Computed values

At the DFT (r2SCAN) level, decohesion at a (10-10) layer of carbon atoms substituting for aluminum in AlN [P6_3mc, no. 186] (wurtzite, 1.62 C atoms/nm² (1 per 4 primitive surface cells), charge-neutral supercell, cleaved across an interlayer spacing of 1.79 Å, both faces terminated by Al and N) (remark: not checked against measurements; may depend on the slab's thickness) shows a change in relaxed work of separation per C atom (bulk-to-surface segregation energy, negative if embrittling) of -3.75 eV, a relative change in relaxed W_sep vs. the pure crystal of -20.1 % and a Griffith work of fracture after relaxation (both fracture surfaces together) of 3.87 J/m^2.